Relaxed structures from a DFT study of the etch step (*Si)Si(OH)3 + H(g) → *Si• + SiH(OH)3(g) (H• breaking the last Si-Si back bond) on Si(111), with one H on each top Si atom

They can include metastable forms, forms that only their symmetry keeps from distorting, and reference structures, such as a clean host or a free molecule. Many lattices were held, and may come from another functional. Learned potentials proposed many of the starting structures, and made any amorphous part.

A slab (21 H, 3 O and 55 Si atoms, net moment 1 μB), relaxed in r2SCAN+rVV10 with the first 27 atoms held:
79
Lattice="11.531 0 0 -5.7655 9.9861 0 0 0 27.5" pbc="T T F"
H 1.922 1.11 6
H 5.765 1.11 6
H 9.609 1.11 6
H 0 4.438 6
H 3.844 4.438 6
H 7.687 4.438 6
H -1.922 7.767 6
H 1.922 7.767 6
H 5.766 7.767 6
Si 1.922 1.11 7.496
Si 5.765 1.11 7.496
Si 9.609 1.11 7.496
Si 0 4.438 7.496
Si 3.844 4.438 7.496
Si 7.687 4.438 7.496
Si -1.922 7.767 7.496
Si 1.922 7.767 7.496
Si 5.766 7.767 7.496
Si 0 0 8.28
Si 3.844 0 8.28
Si 7.687 0 8.28
Si -1.922 3.329 8.28
Si 1.922 3.329 8.28
Si 5.766 3.329 8.28
Si -3.844 6.657 8.28
Si 0 6.657 8.28
Si 3.844 6.657 8.28
Si 0.001 0.003 10.627
Si 3.845 0.002 10.627
Si 7.688 0.002 10.629
Si -1.921 3.327 10.629
Si 1.923 3.327 10.63
Si 5.764 3.327 10.63
Si -3.843 6.657 10.624
Si 0 6.659 10.625
Si 3.844 6.657 10.628
Si 0.002 2.219 11.419
Si 3.844 2.216 11.422
Si 7.688 2.22 11.418
Si -1.921 5.547 11.406
Si 1.92 5.548 11.409
Si 5.769 5.548 11.411
Si -3.841 8.876 11.405
Si 0.001 8.877 11.412
Si 3.846 8.877 11.412
Si 0.006 2.218 13.773
Si 3.842 2.218 13.774
Si 7.686 2.217 13.772
Si -1.917 5.547 13.752
Si 1.923 5.539 13.757
Si 5.763 5.55 13.76
Si -3.839 8.88 13.751
Si -0.004 8.882 13.762
Si 3.853 8.879 13.762
Si 1.924 1.102 14.537
Si 5.765 1.11 14.54
Si 9.612 1.11 14.528
Si -0.001 4.439 14.53
Si 3.847 4.439 14.531
Si 7.691 4.442 14.514
Si -1.923 7.764 14.517
Si 1.924 7.765 14.5
Si 5.776 7.769 14.521
H 1.919 1.064 16.028
H 5.769 1.095 16.033
H 9.61 1.102 16.024
H -0.019 4.459 16.023
H 7.712 4.457 16.013
H -1.926 7.761 16.013
H 1.918 7.771 16.004
H 5.785 7.778 16.015
Si 3.84 4.486 16.865
H 3.209 6.65 17.039
O 2.532 3.6 17.284
O 3.828 6.025 17.433
O 5.151 3.775 17.541
H 5.955 4.301 17.589
H 2.42 3.391 18.218
H 3.464 4.495 19.858

A slab (21 H, 3 O and 55 Si atoms, net moment 1 μB), relaxed in r2SCAN+rVV10 with the first 27 atoms held:
79
Lattice="11.531 0 0 -5.7655 9.9861 0 0 0 27.5" pbc="T T F"
H 1.922 1.11 6
H 5.765 1.11 6
H 9.609 1.11 6
H 0 4.438 6
H 3.844 4.438 6
H 7.687 4.438 6
H -1.922 7.767 6
H 1.922 7.767 6
H 5.766 7.767 6
Si 1.922 1.11 7.496
Si 5.765 1.11 7.496
Si 9.609 1.11 7.496
Si 0 4.438 7.496
Si 3.844 4.438 7.496
Si 7.687 4.438 7.496
Si -1.922 7.767 7.496
Si 1.922 7.767 7.496
Si 5.766 7.767 7.496
Si 0 0 8.28
Si 3.844 0 8.28
Si 7.687 0 8.28
Si -1.922 3.329 8.28
Si 1.922 3.329 8.28
Si 5.766 3.329 8.28
Si -3.844 6.657 8.28
Si 0 6.657 8.28
Si 3.844 6.657 8.28
Si 0.001 0.001 10.628
Si 7.688 0.001 10.629
Si 1.924 3.328 10.631
Si 5.765 3.328 10.633
Si 9.609 3.327 10.629
Si -3.841 6.658 10.623
Si -0.005 6.659 10.622
Si 3.844 6.656 10.631
Si -1.921 9.984 10.626
Si 0.002 2.219 11.416
Si 3.845 2.213 11.42
Si 7.687 2.219 11.419
Si -1.923 5.546 11.407
Si 5.771 5.55 11.411
Si 1.915 5.55 11.404
Si -3.842 8.875 11.408
Si 0.002 8.875 11.41
Si 3.845 8.877 11.412
Si 0 2.223 13.769
Si 3.851 2.214 13.778
Si 7.688 2.215 13.773
Si -1.92 5.543 13.755
Si 1.911 5.547 13.757
Si 5.77 5.55 13.765
Si -3.84 8.868 13.757
Si -0.002 8.878 13.759
Si 3.849 8.877 13.761
Si 3.84 4.444 14.432
Si 1.922 1.102 14.514
Si 5.771 1.102 14.542
Si 9.614 1.108 14.53
Si -0.003 4.439 14.536
Si 7.691 4.437 14.524
Si -1.918 7.76 14.52
Si 1.924 7.767 14.512
Si 5.768 7.767 14.527
H 1.914 1.059 16.014
H 5.777 1.074 16.034
H 9.623 1.108 16.025
H 7.711 4.449 16.022
H -0.019 4.452 16.028
H -1.918 7.756 16.016
H 1.928 7.763 16.012
H 5.768 7.768 16.022
H 3.175 6.188 17.006
H 2.49 2.597 17.163
O 4.995 3.62 17.306
O 2.393 3.512 17.443
H 5.873 3.899 17.581
O 3.51 5.877 17.853
Si 3.693 4.275 18.068
H 3.827 4.107 19.523

A slab (21 H, 3 O and 55 Si atoms, net moment 1 μB), relaxed in r2SCAN+rVV10 with the first 27 atoms held:
79
Lattice="11.531 0 0 -5.7655 9.9861 0 0 0 27.5" pbc="T T F"
H 1.922 1.11 6
H 5.765 1.11 6
H 9.609 1.11 6
H 0 4.438 6
H 3.844 4.438 6
H 7.687 4.438 6
H -1.922 7.767 6
H 1.922 7.767 6
H 5.766 7.767 6
Si 1.922 1.11 7.496
Si 5.765 1.11 7.496
Si 9.609 1.11 7.496
Si 0 4.438 7.496
Si 3.844 4.438 7.496
Si 7.687 4.438 7.496
Si -1.922 7.767 7.496
Si 1.922 7.767 7.496
Si 5.766 7.767 7.496
Si 0 0 8.28
Si 3.844 0 8.28
Si 7.687 0 8.28
Si -1.922 3.329 8.28
Si 1.922 3.329 8.28
Si 5.766 3.329 8.28
Si -3.844 6.657 8.28
Si 0 6.657 8.28
Si 3.844 6.657 8.28
Si -0.001 0.002 10.628
Si 7.689 0.001 10.629
Si -1.919 3.328 10.628
Si 1.921 3.33 10.63
Si 5.766 3.33 10.629
Si -3.844 6.657 10.625
Si 0.003 6.657 10.626
Si 3.842 6.657 10.63
Si -1.921 9.985 10.626
Si 0.003 2.219 11.421
Si 3.844 2.216 11.41
Si 7.689 2.221 11.414
Si -1.921 5.549 11.404
Si 1.921 5.548 11.42
Si 5.767 5.55 11.413
Si -3.843 8.876 11.406
Si 0.002 8.877 11.409
Si 3.845 8.876 11.416
Si -1.916 5.547 13.748
Si 0.004 2.222 13.775
Si 3.837 2.225 13.758
Si 7.695 2.225 13.765
Si 1.921 5.547 13.772
Si 5.766 5.544 13.763
Si -3.839 8.879 13.753
Si 0.003 8.87 13.758
Si 3.842 8.876 13.768
Si 1.925 1.104 14.532
Si 5.766 1.11 14.499
Si 9.613 1.108 14.528
Si -0.004 4.442 14.536
Si 3.845 4.441 14.535
Si 7.696 4.446 14.524
Si -1.921 7.764 14.515
Si 1.923 7.766 14.535
Si 5.771 7.767 14.516
H 1.936 1.079 16.025
H 5.767 1.089 16.003
H 9.606 1.108 16.024
H -0.039 4.459 16.027
H 7.712 4.452 16.018
H -1.921 7.762 16.011
H 1.913 7.776 16.029
H 5.791 7.78 16.014
Si 3.869 4.384 16.87
H 5.378 2.711 17.046
O 2.435 3.708 17.27
O 5.178 3.571 17.434
O 3.931 5.86 17.575
H 4.792 6.285 17.62
H 2.186 3.721 18.2
H 3.576 3.878 19.904

A free molecule (4 H, 3 O and 1 Si atoms), relaxed in r2SCAN+rVV10:
8
pbc="F F F"
Si -0.235 -0.093 0.223
O 0.429 1.015 1.214
H 0.859 1.77 0.807
O 0.849 -1.047 -0.553
H 1.355 -1.668 -0.027
O -1.043 0.687 -0.959
H -1.115 0.238 -1.804
H -1.099 -0.902 1.098
